| Formula | Symmetry | Functional | Net magnetic moment [μB per atom] |
|---|---|---|---|
| monoclinic BaMnB₂O₅ | #14 | DFT (r2SCAN) | 0.0 |